Simulation summary

r²SCAN shifted to the HSE06 gap predicts that CuScSnSe$_3$ (Pnma) has a n$_∞$ of 3.02, an ε$_∞$ of 9.15, a n(589 nm) of 3.59, an optical anisotropy Δn in the long-wavelength limit of 0.147, a double refraction for 589 nm light of 0.239 and a direct absorption edge (α = 1 μm⁻¹) of 2.15 eV. r²SCAN+rVV10 shifted to the HSE06 gap predicts that C26H36N2O4 (P-1) has a n$_∞$ of 1.74, an ε$_∞$ of 3.04, a n(589 nm) of 1.80, an optical anisotropy Δn in the long-wavelength limit of 0.345, a double refraction for 589 nm light of 0.409 and an Abbe coefficient of 17. r²SCAN+rVV10 shifted to the HSE06 gap predicts that C$_{20}$H$_8$O$_6$ (I4$_1$md) has a n$_∞$ of 1.93, an ε$_∞$ of 3.72, a n(589 nm) of 2.06, an optical anisotropy Δn in the long-wavelength limit of 0.387, a double refraction for 589 nm light of 0.487 and a direct absorption edge (α = 1 μm⁻¹) of 2.71 eV. r²SCAN shifted to the HSE06 gap gives Y$_4$O$_4$Te$_3$ (Amm2) a n$_∞$ of 3.28, an ε$_∞$ of 10.8, an optical anisotropy Δn in the long-wavelength limit of 2.025, a double refraction for 589 nm light of 0.667, a direct absorption edge (α = 1 μm⁻¹) of 1.61 eV and a calculated energy difference ΔE (absorption onset minus band gap) of 0.54 eV. r²SCAN shifted to the HSE06 gap predicts that Ba$_2$PtZrO$_6$ (Fm$\bar{3}$m) has a n$_∞$ of 2.22, an ε$_∞$ of 4.92, a n(589 nm) of 2.28, an Abbe coefficient of 26, a direct absorption edge (α = 1 μm⁻¹) of 3.77 eV and a calculated energy difference ΔE (absorption onset minus band gap) of 0.45 eV. r²SCAN shifted to the HSE06 gap+SOC predicts that Rb2BaPa2O7 (I4/mmm) has a n$_∞$ of 1.86, an ε$_∞$ of 3.44, a n(589 nm) of 1.89, an optical anisotropy Δn in the long-wavelength limit of 0.046, a double refraction for 589 nm light of 0.046 and an Abbe coefficient of 40. r²SCAN+rVV10 shifted to the HSE06 gap gives HgGeBr$_2$ (R3m) a n$_∞$ of 2.53, an ε$_∞$ of 6.39, a n(589 nm) of 2.77, an optical anisotropy Δn in the long-wavelength limit of 0.024, a double refraction for 589 nm light of 0.045 and a direct absorption edge (α = 1 μm⁻¹) of 2.84 eV. r²SCAN+rVV10 shifted to the HSE06 gap predicts that K$_2$PbUSe$_4$ (P2/m) has a n$_∞$ of 2.38, an ε$_∞$ of 5.66, a n(589 nm) of 2.55, an optical anisotropy Δn in the long-wavelength limit of 0.232, a double refraction for 589 nm light of 0.327 and a direct absorption edge (α = 1 μm⁻¹) of 2.47 eV. r²SCAN+rVV10 shifted to the HSE06 gap predicts that Cd$_4$TeSe$_2$S (I$\bar{4}$2m) has a n$_∞$ of 2.51, an ε$_∞$ of 6.29, a n(589 nm) of 2.74, an optical anisotropy Δn in the long-wavelength limit of 0.005, a double refraction for 589 nm light of 0.014 and a direct absorption edge (α = 1 μm⁻¹) of 1.63 eV. r²SCAN shifted to the HSE06 gap predicts that LuSc2N3 (P-3m1) has a n$_∞$ of 3.00, an ε$_∞$ of 8.98, a n(589 nm) of 3.55, an optical anisotropy Δn in the long-wavelength limit of 0.010, a double refraction for 589 nm light of 0.003 and a direct absorption edge (α = 1 μm⁻¹) of 1.80 eV. r²SCAN+rVV10 shifted to the HSE06 gap predicts that C$_6$H$_{15}$ClN$_2$S (P$\bar{1}$) has a n$_∞$ of 1.69, an ε$_∞$ of 2.84, a n(589 nm) of 1.71, an optical anisotropy Δn in the long-wavelength limit of 0.165, a double refraction for 589 nm light of 0.192 and an Abbe coefficient of 32. r²SCAN+rVV10 shifted to the HSE06 gap gives C$_4$H$_4$ClCuN$_2$S (P$\bar{1}$) a n$_∞$ of 2.07, an ε$_∞$ of 4.29, a n(589 nm) of 2.44, an optical anisotropy Δn in the long-wavelength limit of 0.351, a double refraction for 589 nm light of 0.589 and a direct absorption edge (α = 1 μm⁻¹) of 2.16 eV.